Within vdW-DF, Sn2Si (Imma) ([010] axis strained uniaxially by -0.5%) is found to have an electronic density of states near the Fermi level (within about 0.2 eV) of 0.111 states/eV per atom, a ΔE vs. the undeformed cell of 0.185 meV/atom and a uniaxial normal stress (compression negative) of -0.347 GPa.
Within MS2, YScInN3 (Imm2) is found to have a conduction-band effective mass of 0.40 mₑ.
SbB5P6 (Amm2) (constrained to the AlB5P6 lattice) was studied in r2SCAN+rVV10, where its electronic density of states near the Fermi level (within about 0.4 eV) equals 0.257 states/eV per atom.
Within DFT (PBEsol), AgCu2Al (P3m1) is found to have an enthalpy of formation of -0.1 eV per atom.
K2PdC2 (P-3m1) (ε = +2.4% along [0001], all other strain components zero) was studied in DFT (PBE), where its mean nearest-neighbour (NN) spacing equals 2.139 Å, its minimum first-shell coordination distance d_min of C equals 1.279 Å and its distance from carbon to the furthest atom in its first coordination sphere equals 1.279 Å.
Cd4Zn2S3Se3 (P3m1) (+3% [11-20]/[0001] shear strain) was studied in Stillinger-Weber (force field), where its ΔE vs. the undeformed cell equals 2.191 meV/atom and its tangential stress equals 0.962 GPa.
NaAlH4 (I41/a) (-4.5% biaxial strain in the (001) plane) was studied in DFT (PBE), where its theoretical minimum direct band gap equals 4.773 eV.
Within r2SCAN meta-GGA, Ga2PAs (P-4m2) (biaxial ε∥ = +1%, (100) plane) is found to have a V/N of 22 A^3/atom.
Within r2SCAN+rVV10+SOC, Sn3PbSeS3 (Pm-3m) (remark: doubtful: it includes the strain energy of another functional's geometry) is found to have a relative energy vs. P4/mmm ordering of -6.156 meV/atom.
Within PBE+U, FeTeO3F (P21/c) is found to have a magnetization M of 0.0 μB per atom.
Li2TiWO6 (Pmm2) was studied in r2SCAN meta-GGA, where its hole effective mass (harmonic mean over directions) equals 1.574 mₑ.
Within DFT (PBEsol), Pb2SnTiO6 (P2_1/c) is found to have a theoretical density of 8.842 g cm⁻³, a mean nearest-neighbour (NN) spacing of 2.104 Å, a lattice parameter along the a axis of 8.044 Å, a lattice constant b of 5.632 Å, a c-axis lattice parameter of 5.613 Å and a lattice parameter β (conventional cell) of 90.31 degrees.